DFT results

Calculations on rhombohedral gadolinium iridium oxide Gd6IrO12 (space group R-3) with r²SCAN yield a net spin moment of 0.00 Bohr magnetons per atom. With r²SCAN, we obtain for monoclinic NiCoAs2S2 (space group P21) a net spin moment of 0.17 Bohr magnetons per atom.